With r2SCAN+rVV10, we obtain for the ZrO2 (001) (baddeleyite type)/NiAl (110) interface a spacing of 1.54 Å.
With HSE06, we obtain for Si(110)/TiSi(010) heterointerface with Sb atoms occupying Si sites (areal density 1.59 × 10¹⁴ cm⁻²) (remark: an idealized interface; the same calculation in r2SCAN failed its lab check) a shift of the electron barrier (doped less clean) of -0.01 eV.